When N_C–V_C in 4H-silicon carbide [P6₃mc] (4H polytype, charge 0, spin 1/2, on the hexagonal site of C and the quasi-cubic site of C, about Cs symmetry, nucleus: Si with 4 C at 1.87 to 1.90 Å, 3.06 Å from the atom with the most spin, mean of 2 alike) is calculated with HSE06, the local spin population from Voronoi analysis is 0.012 electrons, the s-orbital spin population in the atom's PAW sphere is 0.001 electrons, the p-orbital spin population in the atom's PAW sphere is 0.005 electrons and the integrated d spin density inside the atomic PAW sphere is 0.004 electrons.

We ran r²SCAN on HSE06 geometries on C_Si–P_Si in alpha-quartz silica [P3₂21] (charge 0, spin 1/2, about C1 symmetry, nucleus: Si with 4 O at 1.61 to 1.63 Å, 2.7 Å from the atom with the most spin) (remark: this charge is never the stable one) and found that its local spin population from Voronoi analysis is 0.005 electrons.

We ran HSE06 on C_Si–N_Si in diamond cubic silicon [Fd3̄m] (charge 0, spin 1/2, about C3v symmetry, nucleus: Si with 4 Si at 2.35 to 2.38 Å, 3.38 Å from the atom with the most spin, mean of 3 alike) (remark: sensitive to the k-mesh) and found that its local spin population from Voronoi analysis is 0.049 electrons, its s-orbital spin population in the atom's PAW sphere is 0.004 electrons, its p-orbital spin population in the atom's PAW sphere is 0.021 electrons and its integrated d spin density inside the atomic PAW sphere is 0.001 electrons.

We ran HSE06 on F_O–Fᵢ in monoclinic hafnium oxide (charge -1, spin 1/2, on the O site with 3 Hf at a mean 2.08 Å, about C1 symmetry, nucleus: F with 3 Hf at 2.19 to 2.65 Å, 1 F at 2.23 Å and 3 O at 2.35 to 2.47 Å, part of the defect, 2.65 Å from the atom with the most spin) and found that its local spin population from Voronoi analysis is 0.006 electrons and its p-orbital spin population in the atom's PAW sphere is 0.001 electrons.